DFT results

Al2O3 (space group R-3c), corundum-type structure, in shear on (11-20) along [1-100], other stresses relaxed / DFT-r2SCAN / initial shear modulus 168 GPa
aqueous conversion of [TiF(H2O)5]³⁺ (octahedral, singlet) to [TiF(H2O)7]³⁺ (dodecahedral, singlet), balanced by liquid water / PBE0-D3(BJ)/SMD//B3LYP-D4 with no outer waters (remark: not checked against measurements) / standard Gibbs free energy change at 25 °C 31.2 kJ/mol
isolated Ir(ads) on biaxially strained Cu(111) (ε = −3%, compressive) / DFT-PBEsol (remark: not checked against measurements) / adatom migration barrier for hopping in the most favourable direction 0.107 eV
SiHI<sub>2</sub> adsorbed on the Mo(111) surface / rev-vdW-DF2 (remark: this method missed its lab check; some starts fell apart, so it may be short-lived) / formation energy taking HI(g), SiH<sub>4</sub>(g) and H<sub>2</sub>(g) as reference states -4.31 eV
a-In<sub>2</sub>O<sub>3</sub>, O atom (bonded to 3 In; 2.86 Å from the defect) at interstitial H (charge -1; as H on metal; nearest metals In at 1.8 Å, In at 2.0 Å, In at 2.8 Å, In at 3.2 Å and In at 3.3 Å) / DFT-r2SCAN (remark: not checked against measurements; a learned potential made the glass; usually not the lowest form at this charge; without the cell's charged background, about 0.2 eV higher per unit of positive charge; with the core hole its sign may differ) / O 1s binding energy shift in the initial-state approximation, relative to the O mean in the pristine film -0.15 eV / initial-state contribution to the O 1s binding energy shift, referenced to the same atom with no defect present -0.12 eV
electron-attachment-induced fragmentation of vapor-phase As(O)H into AsH⁻ and neutral O / B2GP-PLYP-D3(BJ)//ωB97X-D3(BJ) (remark: not checked against measurements) / thermodynamic threshold (T = 0 K) 3.64 eV
amorphous SiO<sub>2</sub> surface with an OH density of 4.1 nm⁻², (benzene)(1,3-cyclohexadiene)ruthenium adsorbed on a full inhibitor layer of bis(dimethylamino)dimethylsilane (bound by SiMe2(NMe2)2 + H* → SiC4H12N* + C2H7N; 2.1 per nm²), 1.45 nm² cell / transition-state theory on optB88-vdW//r2SCAN+rVV10 (remark: not checked against measurements; one patch of a glass that a learned potential made; the slab has a lower form; with estimated vibrations) / activation energy for molecular desorption from the Arrhenius equation at 250 °C 0.92 eV / log10 of the first-order rate constant for molecular desorption in s⁻¹ at 150 °C 7.0 / log10 of the first-order rate constant for molecular desorption in s⁻¹ at 250 °C 9.1 / log10 of the first-order rate constant for molecular desorption in s⁻¹ at 350 °C 10.5
GaP, gallium–phosphorus divacancy (Vac<sub>Ga</sub>–Vac<sub>P</sub>), charge -3, spin 1/2, about Cs symmetry, nucleus: Ga with 4 P at 2.35 to 2.37 Å, 3.98 Å from the atom with the most spin / DFT-HSE06 (remark: the isotropic part lacks core polarization) / gallium-69 contact hyperfine constant 126 MHz / anisotropic part (A∥ − a<sub>iso</sub>)/2 of the ⁶⁹Ga hyperfine interaction 5.56 MHz
the aqueous cleavage of the Si-H bond of Si-H on the dimer of a nine-atom cage cut from Si(100) and capped with H (a cluster model of silicon) by F⁻, 3 further explicit waters, etchant at 1 mol/L, associative path / ωB97M-V/C-PCM//B3LYP-D4 (remark: this method missed its lab check) / ΔG<sub>PC</sub> relative to isolated reactants (T = 25 °C) -16.4 kJ/mol
BPSG oxide with atomic ratios B/Si = 3/14 and P/Si = 2/14 (simulation cell Si<sub>28</sub>B<sub>6</sub>P<sub>4</sub>O<sub>75</sub>), reaction P-O + HF → P-F + H-O of one molecule with one P-O bond, mean over 3 typical bonds / r2SCAN on r2SCAN+rVV10 geometries (remark: barely checked against measurements; the glass is a bond-switching model; probably about 0.2 eV too low, to judge by coupled cluster on molecules; the H passes by way of another atom; at some sites a higher saddle may lie on the way) / barrier height ΔE‡ relative to the infinitely separated molecule and glass 0.99 eV / barrier to reaction from the molecule's energetically most favourable state beside the bond 1.45 eV
anatase TiO2 with 2 Y for Ti and 1 W for Ti in 8 formula units, lowest arrangement found, stress-free, space group P1 / r2SCAN+rVV10 (remark: not checked against measurements; the anatase cell is partly reconstructed) / effective number of neighbours coordinating yttrium 6.6 / largest Y displacement magnitude u<sub>max</sub> from ideal positions 0.76 Å / average bond length d<sub>av</sub> of W 1.850 Å / minimum bond length around W 1.811 Å / effective number of neighbours coordinating tungsten 4.9 / largest W displacement magnitude u<sub>max</sub> from ideal positions 0.80 Å
an isolated pair of neutral Lu and Au atoms, lowest electronic state found, positive if the Au end is positive / scalar-relativistic r2SCAN / electric dipole moment at an internuclear distance of 0.45 Å -1.52 D / electric dipole moment at an internuclear distance of 0.5 Å -2.36 D / electric dipole moment at an internuclear distance of 0.6 Å -3.42 D / electric dipole moment at an internuclear distance of 0.7 Å -5.24 D / electric dipole moment at an internuclear distance of 0.8 Å -5.64 D / electric dipole moment at an internuclear distance of 0.9 Å -5.27 D
non-crystalline Al<sub>2</sub>O<sub>3</sub> layer over a non-crystalline InGa<sub>3</sub>Zn<sub>2</sub>O<sub>8</sub> underlayer, O atom (bonded to 3 Al at 1.77 to 1.87 Å; 2.4 Å from the defect's centre; 5.3 Å into the amorphous Al2O3 from the interface) at an O vacancy (charge 0; 5.2 Å into the amorphous Al2O3 from the interface) in a stack / DFT-HSE06 (remark: one small model of the interface) / net charge on O from ground-state IAO population analysis -0.88 e
bare RuAl (110) substrate, C atom (bonded to 3 H and N; one of 3 alike) of intact adsorbed AlH3(NMe3), coverage 1.00 per nm² / r2SCAN ΔSCF on r2SCAN+rVV10 geometries (remark: not checked against measurements; partly dissociated, with a bond stretched by over 18%; the hole is probably overscreened in this small cell; a charge-transfer final state, so the main line may lie higher) / core-level C 1s binding-energy shift (relative to C bonded to 3 H and N in gaseous AlH3(NMe3), after adding the adsorbate-free surface's work function) -0.58 eV / final-state (screening) part of the C 1s shift (relative to C bonded to 3 H and N in gaseous AlH3(NMe3), after adding the adsorbate-free surface's work function) -1.40 eV
w-AlN with 12.5% Si and 4.17% compensating vacancies on the cation sublattice, stress-free, one quasi-random Al40Si6N48 cell, lowest unconstrained path found for polarization reversal in 48 formula units / HSE06 on r2SCAN+rVV10 geometries / calculated band gap E<sub>g</sub> (at the transition state) 4.08 eV
W(110) with 3.5 I/nm² on the terrace, etch step *WI3 + *I → WI4(g) (the W is an adatom, and takes I from the terrace), 1.13 nm² cell / RPBE//r2SCAN+rVV10 (remark: not checked against measurements; other bonds change too) / activation energy 0.24 eV / activation energy of the reverse reaction, measured from the adsorbed products 0.03 eV